Calculated properties

formula, space group, system, theory, result
YCrPt6, P4/mmm, -, r2SCAN meta-GGA, lattice constant a 3.998 Å; lattice constant c 8.033 Å
MnCoO4, C2/m, "Tc_{Mn}, 1 in 6", r2SCAN+D3(BJ), lattice constant a 10.11 Å; lattice constant b 2.837 Å; lattice constant c 4.878 Å; mean distance from the doped site to its 6 nearest neighbours 1.904 Å; change in volume per atom -0.136 %